Computed values

Formula	Symmetry	System	Functional	off-diagonal share of the phonon thermal conductivity at 300 K from r2SCAN Boltzmann transport with one atomic species assigned a different mass [%]	r2SCAN BTE 4ph share of heat-carrying phonon scattering at T = 300 K with mass substitution on one element [%]	Mean free path above which phonons carry half of the heat at 300 K (Boltzmann transport equation, r²SCAN, altered mass for one element) [nm]	Lattice thermal conductivity along the a axis at 300 K from the Boltzmann transport equation in r2SCAN with the atomic mass of one element changed [W m⁻¹ K⁻¹]	κL along b at 300 K (r2SCAN, phonon BTE, modified mass for one element) [W m⁻¹ K⁻¹]	Phonon thermal conductivity in the c direction at 300 K from the BTE with r2SCAN force constants and one element assigned a different mass [W m⁻¹ K⁻¹]
PbGe2O6	P-31m	temperature: 300, mass of: Pb, mass: 91.2	Boltzmann equation in r2SCAN, with Pb's mass set to 91.2	1.93	2.3	70.3	22.55	22.55	18.83
Mg2OTe	Pmmn	temperature: 300, mass of: Te, mass: 79.0	Boltzmann equation in r2SCAN, with Te's mass set to 79	7.15	14.0	8.9	5.04	6.45	3.10
Ba2GeP2	P21/c	temperature: 300, mass of: Ge, mass: 300.0	Boltzmann equation in r2SCAN+rVV10, with Ge's mass set to 300	4.79	5.7	47.0	1.71	1.58	1.97
Cu2BeGeTe4	I-4	temperature: 300, mass of: Be, mass: 200.6	Boltzmann equation in r2SCAN+rVV10, with Be's mass set to 200.6	0.74	9.8	161.0	8.65	8.65	7.92